Calculated properties

Within r2SCAN+rVV10, (Sb, N)-codoped TiO<sub>2</sub> in the α-PbO<sub>2</sub> structure (1 Sb_Ti + 1 N_O in 16 f.u.) (lowest-energy config. found, stress σ = 0, s.g. P1) (remark: not checked against measurements; the α-PbO2-type cell's phonons weren't tested) is found to have a min. lattice const. of 4.549 Å, a second-largest lattice parameter of 4.908 Å, a largest unit cell length of 5.512 Å, a V<sub>f</sub>.u. of 30.76 Å³ and a largest displacement magnitude u<sub>max</sub> from ideal positions of 0.14 Å.
Within r2SCAN, a freestanding 0.8-nm-thick (100)-oriented thin film of copper dialuminide (space group I4/mcm, #140) (8-layer slab, Al-terminated on both sides, outermost Al–Al interlayer spacing 1.09 Å before relaxation, ordered Cl adlayer on the top surface at 3.5 atoms/nm²) is found to have a Cl height above the topmost atom of the film of 2.07 Å and a closest contact distance from adsorbed chlorine to any aluminum atom of 2.12 Å.
P on Si's site next to vanadium (V, which isn't a vacancy) on Si's site in 4H-SiC (space group P63mc) (4H polytype, charge +1, spin 1/2, on the quasi-cubic site of Si and the quasi-cubic site of Si, about C1 symmetry, nucleus: P with 4 C at 1.78 to 1.82 Å, part of the defect, 3.12 Å from the atom with the most spin) was studied in DD-PBE0 on HSE06 geometries, where its integrated spin magnetization in the atom's Voronoi volume equals 0.011 electrons.
Within transition-state theory on HSE06//r2SCAN+rVV10 with r2SCAN+rVV10's prefactor, a single Hf adatom on monolayer MoTe2 (remark: the same calculation in r2SCAN+rVV10 missed its lab check on barriers; the adatom is metastable, as it's lower once it enters or rearranges the surface) is found to have a hop frequency per pathway in the easiest direction at 25 °C of 33 s⁻¹, a hop frequency per pathway in the easiest direction at 100 °C of 5300 s⁻¹, a hop frequency per pathway in the easiest direction at 250 °C of 1.7e+06 s⁻¹ and a hop frequency per pathway in the easiest direction at 400 °C of 4.3e+07 s⁻¹.
the reaction N2O* → NO* + N* on Ir(111) precovered with 3.1 acac per nm² (1.61 nm² cell, acac: acetylacetonate) was studied in RPBE//rev-vdW-DF2 (remark: an adsorbed state may be short-lived; the layer has a lower arrangement that the search missed; the barrier may be far too high, as the path may not begin at the reactant's lowest pose; the search may have missed a lower arrangement of the layer; the reactant is unbound in this method, so this means little), where its forward activation barrier from the adsorbed reactant equals 0.70 eV.
C replacing O in rutile tin dioxide (1×10²⁰ defects per cm³ in the -1 charge state, 1 unpaired spin each, without phonon-carrier scattering, isotropic average) was studied in r2SCAN + T-matrix and Boltzmann transport (remark: this method missed its lab check on dopants that give free carriers; the defect's scattering is probably a little low; leaves out scattering by the defect's spin or reorientation), where its lattice thermal conductivity κ<sub>L</sub> at 200 K equals 68.3 W m-1 K-1, its lattice thermal conductivity κ<sub>L</sub> at 400 K equals 30.8 W m-1 K-1 and its lattice thermal conductivity κ<sub>L</sub> at 600 K equals 19.8 W m-1 K-1.
A freestanding 2.4-nm-thick (111)-oriented thin film of Al<sub>2</sub>Sc (space group Fd-3m, #227) (atomic layers: 21, termination: Al on Sc (both faces), unrelaxed first interlayer spacing: 1.64 Å, temperature: 300 K, current direction: [1-21]) was studied in PBEsol on rescaled r2SCAN geometries (remark: not checked against measurements), where its ballistic conductance per unit width G/W equals 13.5 G₀/nm, its ballistic conductance per unit cross-sectional area equals 0.437 ×10¹⁵ S/m², its bulk-normalized ballistic conductance per area equals 0.799 and its bulk-normalized conductivity (CRTA, same τ as bulk) equals 0.637.
Within r2SCAN+rVV10, the removal of one surface atom as SiI2(g) on initially bare Si(111), with adatoms and rest atoms (2×2), after adsorbing 2.6 I per nm² (1.53 nm² cell) (remark: not checked against measurements; a rebuilt layer, which a real surface needn't reach; an upper bound) is found to have an energy of removal at the most favourable site found, using surface ligands where any are needed of 4.63 eV.
HN(CH<sub>3</sub>)<sub>2</sub> on Al-terminated NiAl(100) was studied in detailed balance with unit sticking on r2SCAN+rVV10//rev-vdW-DF2 (remark: the same calculation in rev-vdW-DF2 missed its lab check on binding energies), where its log10 of the desorption rate constant in s⁻¹ at 200 °C equals 1.9, its log10 of the desorption rate constant in s⁻¹ at 300 °C equals 4.5 and its log10 of the desorption rate constant in s⁻¹ at 400 °C equals 6.3.
a single Sn adatom at a close-packed step on the Ta(110) surface was studied in transition-state theory on PBEsol (remark: the same calculation in r2SCAN+rVV10 missed its lab check on barriers), where its rate constant k(25 °C) per path for descent of the step by hopping equals 0.0013 s⁻¹, its rate constant k(100 °C) per path for descent of the step by hopping equals 1.5 s⁻¹, its rate constant k(250 °C) per path for descent of the step by hopping equals 4400 s⁻¹ and its rate constant k(400 °C) per path for descent of the step by hopping equals 370000 s⁻¹.
Within r2SCAN+rVV10, cluster of 5 Mg atoms on Al(111) (most stable of the structures adsorbed flat) is found to have a d<sub>min</sub>(Mg-Mg) in the cluster of 3.03 Å, a shortest distance to a surface Al atom of 2.79 Å, a Hirshfeld net spin population N↑ − N↓ of the cluster of 0.0 μB and a cluster–substrate binding energy excluding the relaxation of the detached cluster (positive = bound) of 6.45 eV.
A surface N atom (bonded to 2 H and Al, and to Al of the adsorbate; donating 2 H bonds to N; 0.2 Å above the adsorbate-free surface's top heavy atom) beside intact adsorbed AlMe2Cl on AlN(10-10) with one NH<sub>2</sub> adsorbed at each top-layer Al site and one H at each top-layer N site (surface coverage 1.08 nm⁻²) was studied in r2SCAN on r2SCAN+rVV10 geometries, where its initial-state Bader charge of N (no core hole) equals -1.74 e and its Bader charge of N with the core hole (hole charge included) equals -1.52 e.
Rh replacing Ti in cubic strontium titanate (μ<sub>i</sub> = μ<sub>i</sub>(pure element) for every species) was studied in r2SCAN with HSE06 band edges (remark: not checked against measurements), where its ΔH<sub>f</sub> (E<sub>F</sub> = E<sub>VBM</sub> + E<sub>g</sub>/2) equals 7.71 eV and its most stable charge state with the Fermi level at midgap equals -1 e.
the dissociation step [ScF<sub>2</sub>(H<sub>2</sub>O)<sub>4</sub>]⁺ = [ScF<sub>2</sub>(OH)(H<sub>2</sub>O)<sub>3</sub>] + H⁺ (aqueous) was studied in DLPNO-CCSD(T)/CBS//B3LYP-D4 plus ωB97M-V/SMD solvation with no outer waters and a literature proton hydration energy (remark: the same calculation in ωB97M-V/SMD missed its lab check; the method's mean absolute error on like measurements is 4.4 log units), where its acid dissociation constant (pKa) at 25 °C equals 6.7.
An N atom (bonded to 2 C and Hf; one of 2 alike) of intact adsorbed Hf(NMe2)4 on hydroxylated monoclinic ZrO2(-111), with 4.5 bridging OH per nm² (coverage 0.75 per nm²) was studied in PBEsol ΔSCF on r2SCAN+rVV10 geometries (remark: not checked against measurements; a bond of the surface opens), where its N 1s XPS chemical shift vs. N bonded to 2 C and one Hf in gaseous tetrakis(dimethylamido)hafnium equals -0.74 eV.
Within G0W0@ωB97X-D3(BJ)//ωB97X-D3(BJ), gaseous ZnEt2(NMe3) (name: diethyl(trimethylamine)zinc) is found to have an ionisation energy of occupied level 1, counted from the highest, degenerate levels grouped of 8.0 eV.
An In atom (neighbours O at 2.16, 2.19, 2.19 and 2.20 Å; H at 1.82 Å; nearest metal Ga at 3.37 Å; 1.82 Å from the defect) at interstitial H (charge -1; as H on metal; nearest metals In at 1.8 Å, Zn at 2.2 Å, In at 2.8 Å, In at 3.2 Å and In at 3.2 Å) in In-Ga-Zn oxide (amorphous, 10:1:1 metal atomic ratio) was studied in LAK on r2SCAN geometries (remark: such values missed their lab check, which had only other elements; a learned potential made the glass; usually not the lowest form at this charge; includes a lasting rearrangement of the glass; the sign means little, as η is near 1), where its ¹¹⁵In quadrupolar coupling constant C_Q equals -264 MHz and its EFG asymmetry parameter η equals 0.88.
the homogeneous gas reaction in which HfCl<sub>4</sub> and SiF<sub>4</sub> swap ligands to yield HfCl<sub>3</sub>F and SiClF<sub>3</sub> was studied in r2SCAN-D4//ωB97X-D3(BJ) (remark: not checked against measurements), where its ΔH<sub>r</sub>(T = 298 K) equals 30.9 kJ mol⁻¹.
Within RPBE//rev-vdW-DF2, the ScI<sub>3</sub> adsorbate on the Al<sub>3</sub>Sc(111) slab with mixed Al–Sc termination and a pre-existing adlayer of 5.2 C<sub>2</sub>H<sub>5</sub> units per nm² (in-plane cell area 1.16 nm²) (remark: the same calculation in rev-vdW-DF2 missed its lab check on clean surfaces) is found to have an adsorption energy ΔE<sub>ads</sub> (exothermic negative) of -0.23 eV.
A defect pair of Sn replacing Hf and Ta replacing Hf in baddeleyite-type hafnium oxide (charge -1, atom: O with 1 Ta at 1.90 Å, 1 Hf at 2.14 Å and 1 Sn at 2.32 Å, 1.9 Å from the defect) was studied in PBEsol ΔSCF on r2SCAN geometries (remark: such values missed their lab check), where its O 1s binding energy shift with respect to the corresponding site in the pristine bulk equals -0.01 eV and its O 1s core-level binding energy shift relative to the average over O sites in the perfect crystal equals -0.24 eV.
Hf<sub>0.5</sub>Zr<sub>0.5</sub>O<sub>2</sub> in the polar orthorhombic Pca2_1 phase (ε<sub>xx</sub> = ε<sub>yy</sub> = +1% referred to the polar phase's (101) plane, this phase's own lowest-energy orientation, one SQS realization, Hf<sub>16</sub>Zr<sub>16</sub>O<sub>64</sub>) was studied in r2SCAN (remark: not checked against measurements), where its shortest pseudocubic lattice parameter equals 5.064 Å, its b<sub>pc</sub> (a<sub>pc</sub> ≤ b<sub>pc</sub> ≤ c<sub>pc</sub>) equals 5.101 Å and its maximum pseudocubic lattice parameter equals 5.290 Å.
scission of surface-bound Ti(CH<sub>3</sub>)Cl<sub>2</sub> into surface-bound TiCl<sub>2</sub> and CH<sub>3</sub> on the N/Ti termination of TiN(100) was studied in RPBE//rev-vdW-DF2 (remark: this method puts whole depositions too far uphill), where its ΔE of reaction with adsorbates at infinite separation equals 0.51 eV.
CO2 adsorbed on Si/Ti-terminated Ti5Si3(0001) was studied in optB88-vdW//rev-vdW-DF2 (remark: the same calculation in rev-vdW-DF2 missed its lab check on binding energies; the program warned about an electronic state), where its harmonic-oscillator adsorption free energy at 10 Pa, 200 °C equals -1.07 eV, its harmonic-oscillator adsorption free energy at 10 Pa, 300 °C equals -0.82 eV and its harmonic-oscillator adsorption free energy at 10 Pa, 400 °C equals -0.58 eV.
Within optB88-vdW//rev-vdW-DF2, Hf(CH3NCH2)(N(CH3)2)2Cp adsorbed on Si-terminated HfSi(210) (axes b < c < a) (remark: the same calculation in rev-vdW-DF2 missed its lab check) is found to have a formation energy relative to Hf(s), CH<sub>4</sub>(g), NH<sub>3</sub>(g) and H<sub>2</sub>(g) of 6.88 eV.